cubic niobium nitride Nb3N4 (Pm-3m, cubic) / r2SCAN, from the optical spectrum / free-carrier plasma energy 7.07 eV
ThGe (Fm-3m) / r2SCAN, from the optical spectrum / free-carrier plasma energy 1.70 eV
tetragonal barium scandium silicide BaScSi (P4/nmm, tetragonal), wavelength: 633, thickness: 10 / r2SCAN+rVV10, from the optical spectrum / free-carrier plasma energy 2.10 eV
tetragonal Na2TlW2Mo2O12 (P4_2/nnm, tetragonal) / r2SCAN, from the optical spectrum / free-carrier plasma energy 4.74 eV
Ca3NdO4 (Pm-3m) / r2SCAN, from the optical spectrum / free-carrier plasma energy 4.13 eV
Li5Ge3Sb (Amm2) / r2SCAN, from the optical spectrum / free-carrier plasma energy 5.93 eV
hexagonal palladium copper germanide PdCuGe (P-62m, hexagonal) / r2SCAN, from the optical spectrum / free-carrier plasma energy 5.90 eV
hexagonal W5B4C3 (P-6m2, hexagonal), wavelength: 633, thickness: 10 / r2SCAN, from the optical spectrum / free-carrier plasma energy 2.46 eV
orthorhombic potassium telluride K5Te (Pmmn, orthorhombic) / r2SCAN, from the optical spectrum / free-carrier plasma energy 2.32 eV
MgHf2N3 (Cmmm) / r2SCAN, from the optical spectrum / free-carrier plasma energy 5.46 eV
monoclinic Sc4SbSeBr4 (P2/c, monoclinic) / r2SCAN, from the optical spectrum / free-carrier plasma energy 1.85 eV
rhombohedral intermetallic Pt3AuIn7Sn (R3m, rhombohedral) / r2SCAN+rVV10, from the optical spectrum / free-carrier plasma energy 6.81 eV
hexagonal intermetallic Mg2PdCu3 (P6_3/mmc, hexagonal) / r2SCAN, from the optical spectrum / free-carrier plasma energy 6.54 eV
tetragonal lithium tantalum molybdenum nitride LiTa8Mo4N16 (P4/mmm, tetragonal), wavelength: 633, thickness: 10 / r2SCAN, from the optical spectrum / free-carrier plasma energy 6.37 eV
SrZr2N3 (P-3m1) / r2SCAN+rVV10, from the optical spectrum / free-carrier plasma energy 4.40 eV
CaY3Te4 (Pm-3m) / r2SCAN+rVV10, from the optical spectrum / free-carrier plasma energy 5.01 eV